{"formula": "amorphous ZrO2 network", "case": "reaction Zr-O + H2O → Zr-OH + H-O of one molecule with one Zr-O bond, at one 2.05 Å bond picked as typical, with the attacked Zr bonded to 6 O, and the leaving O to 3 Zr at angles of 99° and 125° to the bond, before the molecule comes", "xc": "r2SCAN+rVV10", "remark": "a learned potential made the glass", "Bader charge of the attacked Zr [e]": 2.68, "Bader charge of the leaving O [e]": -1.32}